Calculated properties

Ni2ZrLaGe2 (11-20) (P-3m1, #164) (4.2 Å slab) was studied in vdW-DF-C09, where its work function equals 3.4 eV. NiTi2 (101) (I4/mcm, #140) (13.2 Å slab) was studied in DFT (LDA), where its work function equals 3.8 eV. CuNiZr2 (010) (P21/m, #11) (6.2 Å slab) was studied in DFT-PBEsol, where its work function equals 3.8 eV. Within DFT-PBEsol, GaPd2Mg (110) (Fm-3m, #225) (8.7 Å slab) is found to have a work function of 4.5 eV. Within DFT-HSE06, a (001) slab of MoNb2Ti4 (film thickness ca. 12 Å, Miller–Bravais indices {11-20} in the underlying hexagonal lattice) is found to have a work function of 3.9 eV. Within DFT-r2SCAN, the (100) surface of ZrIrP (Pnma) (13.0 Å film) is found to have a work function of 4.5 eV. The (10-10) surface of La3ZnIn2 (P-3m1) (9.4 Å film) was studied in DFT-r2SCAN, where its work function equals 3.1 eV. Within DFT-HSE06, In2Pd8La (010) (P-1, #2) (18.5 Å slab) is found to have a work function of 4.5 eV. Within DFT-HSE06, AlCrTiC (11-20) (P-6m2, #187) (7.3 Å slab) (remark: doubtful) is found to have a work function of 3.5 eV. A (10-11) slab of Fe2BaH6 (with a thickness of about 9 Å, orientation given in the ordered crystal's own axes) was studied in DFT-r2SCAN, where its work function equals 3.7 eV. Within DFT-HSE06, ScLaP (100) (I4/mmm, #139) (8.3 Å slab) is found to have a work function of 3.0 eV. The (100) surface of GdIr2Si2 (I4/mmm) (6.1 Å film) was studied in DFT-PBEsol (remark: not the ground state), where its work function equals 4.4 eV. A (11-20) slab of InHf4C2Sb (with a thickness of about 8 Å, orientation given in the ordered crystal's own axes) was studied in DFT-PBEsol, where its work function equals 3.7 eV. Within WC, the (110) surface of In2Ge (Fm-3m) (7.2 Å film) is found to have a work function of 4.0 eV. Within DFT-PBEsol, a (100) slab of MoTa7 (approximately 9 Å thick, {110} in cubic notation, with chromium replacing the outermost molybdenum) is found to have a work function of 4.7 eV. Within DFT-HSE06, AgPt8 (0001) (P-31m, #162) (13.6 Å slab) is found to have a work function of 5.8 eV.